Simulation summary

r²SCAN + Landauer transport predicts that tantalum at the Σ11 [1-10](332) symmetrical tilt grain boundary in body-centered cubic molybdenum (substituting for Mo, 1.07 solute atoms per nm²) (remark: this method missed its lab check on pure metals' clean boundaries; may not be converged) has a specific resistance added to the clean boundary's of -0.029 fΩ m², a specific resistance of 0.886 fΩ m², a mean electron reflection probability of 51.6 % and a Landauer conductance per area of 0.5826 ×10¹⁵ S/m².
PBEsol + Landauer transport gives P impurity at the hcp Ru (10-11)[1-210] symmetric tilt GB (substituting for Ru, 2.53 solute atoms per nm²) (remark: the same calculation in r2SCAN missed its lab check on pure metals' clean boundaries; may not be converged) a specific resistance added to the clean boundary's of 0.257 fΩ m², a specific resistance of 0.540 fΩ m², a mean electron reflection probability of 46.6 % and a Landauer conductance per area of 0.8624 ×10¹⁵ S/m².